{"formula": "V3Rh2Pt", "sg": "P4/mmm", "xc": "MS-PBEl", "cell volume per atom [A^3/atom]": 14}
{"formula": "rhombohedral ordered Sc₂Se₁.₅Te₁.₅", "sg": "No. 166", "case": "(0001) plane strained biaxially by +1.5%", "xc": "r²SCAN+D3(BJ)", "cell volume per atom [A^3/atom]": 27}
{"formula": "tetragonal Cu-Zn-Sn compound Cu₁₂Zn₃Sn", "sg": "No. 123", "case": "at 16 gigapascals", "xc": "r²SCAN", "cell volume per atom [A^3/atom]": 11}
{"formula": "orthorhombic Fe-Al compound Fe₃Al₂", "sg": "No. 43", "case": "(010) plane strained biaxially by -2.4%", "xc": "MEAM (force field)", "cell volume per atom [A^3/atom]": 12}
{"formula": "Sc4Hf2TlIn", "sg": "P4/mmm", "case": "-0.75% biaxial strain in the (001) plane", "xc": "HSE", "cell volume per atom [A^3/atom]": 23}
{"formula": "hexagonal Mo₂Ga₂C (molybdenum gallium carbide)", "sg": "No. 194", "case": "+0.8% axial strain in the [0001] direction", "xc": "r²SCAN", "cell volume per atom [A^3/atom]": 15}
{"formula": "tetragonal Ta-Cr compound Ta₈Cr", "sg": "No. 139", "xc": "r²SCAN", "cell volume per atom [A^3/atom]": 17}
{"formula": "D022-GaMn₃", "sg": "No. 139", "xc": "GGA-PBEsol", "remark": "not the ground state", "cell volume per atom [A^3/atom]": 12}
{"formula": "monoclinic Rb₂LaBiS₄ (rubidium lanthanum bismuth sulfide)", "sg": "No. 10", "case": "at 1 gigapascals", "xc": "PET-OMat-S (machine-learned potential)", "cell volume per atom [A^3/atom]": 29}
{"formula": "trigonal Mo₃S₂Te₄", "sg": "No. 156", "case": "at 3 gigapascals", "xc": "optPBE-vdW", "cell volume per atom [A^3/atom]": 23}
{"formula": "orthorhombic U₂O₂Cl₅", "sg": "No. 65", "xc": "LDA+U", "cell volume per atom [A^3/atom]": 26}
{"formula": "tetragonal HfZr₂NbO₈ (hafnium zirconium niobium oxide)", "sg": "No. 139", "xc": "r²SCAN", "cell volume per atom [A^3/atom]": 11}